Simulation summary

Crystal & Symmetry & Case & Theory & Remark & Result \\
\hline
HfO₂ (amorphous) & - & one H2O molecule, lowest-energy site in one cell, centered 2.08 Å from the nearest atom of the pristine glass, shortest contact H–O 1.43 Å & r2SCAN on r2SCAN+rVV10 geometries & not checked against measurements; a learned potential made the glass; bonds of the glass change; for the intact gas, which may also react with the glass & insertion energy (from the gas phase, negative when bound) -0.61 eV \\
an extra Al atom in amorphous CaMgSi2O6 & - & charge +1, Fermi level at mid-gap, mean over cells' lowest sites & r2SCAN+rVV10 on r2SCAN geometries & not checked against measurements; a learned potential made the glass & solution energy referenced to bulk Al -1.21 eV; solution energy relative to a free Al atom -4.95 eV \\
MoP & P-6m2 & Al on P's site & RPBE on r2SCAN geometries & not checked against measurements & E_sol(Al), μ_Al = E_bulk(Al), μ_P = E_bulk(P) 1.56 eV \\
additional gold atom in the amorphous Ta₅₀C₂₅N₂₅ matrix & - & atom relaxed after insertion at the largest voids, unweighted mean over sites & RPBE on r2SCAN geometries & not checked against measurements; a learned potential made the glass & solution energy referenced to bulk Au 1.50 eV \\
hydrogenated amorphous silicon carbonitride (SiCN:H) with 21% H (modelled as Si46N32C26H28) & - & one H2 molecule, at one cell's lowest site, centred 2.16 Å from the nearest atom of the undisturbed glass, closest contact H to H 2.15 Å & r2SCAN+rVV10 & not checked against measurements; the glass is a bond-switching model; for the intact gas, which may also react with the glass & insertion energy (from the gas phase, negative when bound) -0.17 eV; zero-point vibrational energy (ZPVE) correction to the solution energy 0.08 eV \\
additional indium atom in the amorphous SiO₂ matrix & - & q = +2, midgap Fermi level, mean over the most stable site in each supercell & HSE06 on r2SCAN geometries & not checked against measurements; a learned potential made the glass & solution energy relative to a free In atom 1.05 eV \\
dititanium nitride & #136 & Al_N center, chemical-potential range limited by precipitation of the pure elements or by vacancies forming spontaneously, without other compounds as competing phases & r²SCAN & not checked against measurements & heat of solution of bulk aluminum at the Ti-rich limit 3.34 eV; heat of solution of bulk aluminum at the N-rich limit 7.75 eV \\
methyl-terminated OSG (SiCOH) with Me/Si ≈ 0.67 (Si₂₇C₁₈O₄₅H₅₄ cell) & - & one Kr atom, lowest-energy site in one cell, centered 3.12 Å from the nearest atom of the pristine glass, shortest contact Kr–H 3.15 Å & r2SCAN+rVV10 & not checked against measurements; the glass is a bond-switching model & insertion energy (from the gas phase, negative when bound) -0.23 eV; zero-point vibrational energy (ZPVE) correction to the solution energy 0.00 eV \\